{"formula": "Ge6SiC", "sg": "P3m1", "case": "ε_biax = -1.5% in the (0001) plane", "xc": "PET-OMAD-S (machine-learned potential)", "energy relative to the unstrained cell [meV/atom]": 4.660, "mean in-plane stress, positive in tension [GPa]": -2.601}